Calculated properties

compound; space group; system; lab value; theory; result
RhTe6Cl3; R-3c; gap: HSE06, wavelength: 589, thickness: 500; -; an independent-particle absorption spectrum (r2SCAN+rVV10, shifted to HSE06's gap); "calculated absorption onset offset E_onset − E_g 0.15 eV; difference in optical absorption threshold between polarizations 0.00 eV; α at λ = 589 nm 5.62 per μm; theoretical maximum solar cell efficiency for a film 500 nm thick 23.4 %; refractive index n (λ = 589 nm) 4.19; birefringence at 589 nm 0.368"
SbTeI; C2/m; -; SbTeI (phase not stated): optical gap 1.28 eV (in the basal plane, E perpendicular to c); HSE06; calculated E_g 1.20 eV
Re2B; Fddd; -; -; r2SCAN; cell volume per atom 11.5 Å^3/atom
ordered KTa0.75Nb0.25O3; R-3m; -; -; HSE06; cell volume per atom 12.7 Å^3/atom
Bi2CdO6; P-31m; -; -; r2SCAN+rVV10; magnetic moment per atom 0.00 Bohr magnetons per atom
Ba2Ca3Fe2H13; R3m; -; -; r2SCAN; magnetic moment per atom 0.05 Bohr magnetons per atom
CaIBr; Pnma; -; -; r2SCAN+rVV10; calculated smallest valence-to-conduction band separation at the same k-point 4.25 eV
PbBiO2I2; P4/mmm; -; -; HSE06; calculated E_g 0.97 eV
Mn4CoCuGa2; Pmn21; -; -; r2SCAN; cell volume per atom 13.5 Å^3/atom
Cu2ZnCl4; I-42m; -; -; r2SCAN; cell volume per atom 21.6 Å^3/atom
Ni2MnO6; P-31m; -; -; r2SCAN+rVV10; calculated E_g 1.02 eV
Li2Mg3Mn2N4; Pmm2; -; -; r2SCAN; formation enthalpy -0.60 eV per atom